Compound	Space group	Case	Functional	Result
WVSe2Te2	-	sheet	r2SCAN+rVV10	average DOS within approximately ±0.2 eV of the Fermi level 0.456 states/eV per atom
PbGe7	P3m1	+2% uniaxial strain along [0001], other dimensions held	GGA-PBE	average DOS within approximately ±0.2 eV of the Fermi level 0.156 states/eV per atom; total energy per atom referenced to zero strain 3.552 meV per atom; uniaxial normal stress (compression negative) 2.164 GPa
Ta2CO	P-6m2	-	r2SCAN meta-GGA	average DOS within approximately ±0.2 eV of the Fermi level 0.036 states/eV per atom
MnCoS	F-43m	-	GGA-PBE	average DOS within approximately ±0.2 eV of the Fermi level 0.706 states/eV per atom; mean Fermi speed 2.225 10⁵ m/s; electron spin polarization in an energy window around E_F 97.76 %; maximum spin magnetic moment on a single atom 3.319 Bohr magnetons